First-principles data

## hexagonal-diamond Ge (10-11) surface, H-terminated 7.8 Å slab
LDA results
ionization potential: 4.26 eV

## AgP2SbSe6 (C2), free-standing 2D crystal, thickness 1 layer
r²SCAN+D3(BJ) results
mean electron mass: 0.53 electron masses

## Ni3Cu3Al2 (11-20) surface (R-3m), 6.1-Å-thick slab
EAM (force field) results
surface energy: 1.45 J/m²

## SiO2 (100) surface (I41/amd), 5.3-Å-thick slab
PBE results
ionization potential: 6.88 eV
observed: SiO2 (amorphous): ionisation energy = 9.4 eV